Computed values

| Formula | System | Functional | Remark | Result |
|---|---|---|---|---|
| F⁻-induced Si–Si bond scission in the silicon model cluster Si(SiH3)2(OH)–SiH3 in water | associative attack at 1 molar etchant, with 6 more water molecules included explicitly | ωB97M-V/C-PCM//B3LYP-D4 | this method missed its lab check; rough, as its top isn't a saddle | overall free-energy barrier ΔG‡ (25 °C, largest climb from the reactants or any earlier minimum) 57.9 kJ mol⁻¹; lg(k/s⁻¹) per bond from Eyring theory at 25 °C and c(etchant) = 1 mol/L 2.7 |
| NH3 adsorbed on α-cristobalite SiO2(101) with 4.9 OCH3 per nm² | coverage 0.61 per nm², intact | RPA@PBEsol//r²SCAN+rVV10 | not checked against measurements; distant slab atoms move, so it may depend on the cell's size; at best metastable, as a reacted form is lower in r2SCAN+rVV10 | adsorption energy, defined as E(adsorbate/surface) − E(surface) − E(free adsorbate) -0.19 eV |
| gas-phase reaction WOCl4 + H2 → W(O)HCl3 + HCl | - | PBE0-D3(BJ) | not checked against measurements | enthalpy of activation at 298 K (one step, relative to separated reactants) 143.3 kJ mol⁻¹; Eyring activation entropy of one step at 298 K and 1 bar, with separated reactants as reference -107 J/(mol K) |
| stack of SiO2 on Si(001) (model 2) | interface ID: 1 | HISS | one small model of the interface; the same calculation in HSE06 missed its lab check | height of the Si valence band maximum above that of amorphous SiO2 4.24 eV; CBO, CBM of a-SiO2 minus CBM of Si 2.89 eV |